Simulation summary

Task: estimate the VASP (PBE) result for Cu grown on Rh(100) at 450 K with a deposition rate of 0.5 ML/s.
Answer: terrace diffusion barrier 0.561 eV, log₁₀ of the island density N in cm⁻² 12.06, uncovered seed fraction at 1 ML 7.99 % and fraction of atoms incorporated into the seed layer by exchange 0.0 %

Task: estimate the DFT-PBE result for Rh/Rh(100) (T = 700 K, F = 3 ML/s).
Answer: terrace diffusion barrier 0.912 eV and total barrier for downward step crossing 1.21 eV

Task: estimate the VASP (PBE) result for Cu on Pd(100) at −2% strain, at 400 K and 2 ML/s.
Answer: terrace diffusion barrier 0.631 eV, total barrier for downward step crossing 0.490 eV, log₁₀ of the island density N in cm⁻² 12.86, uncovered seed fraction at 1 ML 1.84 % and fraction of atoms incorporated into the seed layer by exchange 0.0 %

Q: What does VASP (PBE) give for Au on Pd(100), at 350 K and 0.1 ML/s?
A: The terrace diffusion barrier is 0.601 eV, the total barrier for downward step crossing is 0.497 eV, the log₁₀ of the island density N in cm⁻² is 12.55, the uncovered seed fraction at 1 ML is 2.57 % and the fraction of atoms incorporated into the seed layer by exchange is 0.0 %.

Task: estimate the VASP (PBE) result for Cu/Cu(100) (T = 270 K, F = 0.001 ML/s).
Answer: terrace diffusion barrier 0.547 eV, log₁₀ of the island density N in cm⁻² 12.65, uncovered seed fraction at 1 ML 31.2 % and fraction of atoms incorporated into the seed layer by exchange 0.0 %

Q: What does DFT-PBE give for Pd/Pd(100) (ε = +2%, T = 540 K, F = 0.3 ML/s)?
A: The terrace diffusion barrier is 0.750 eV.

Q: What does VASP (PBE) give for Ag grown on Pd(100) at 330 K with a deposition rate of 0.5 ML/s?
A: The terrace diffusion barrier is 0.474 eV, the total barrier for downward step crossing is 0.469 eV, the log₁₀ of the island density N in cm⁻² is 12.43, the uncovered seed fraction at 1 ML is 14.4 % and the fraction of atoms incorporated into the seed layer by exchange is 0.0 %.